Within r²SCAN, triclinic MoSb2Te (P-1) is found to have a calculated density of 7.14 g/cm^3, a formation energy with respect to competing phases of 0 meV atom⁻¹, an energy of cohesion of 3.39 eV per atom and a density of states at the Fermi level of 0.16 per eV per atom.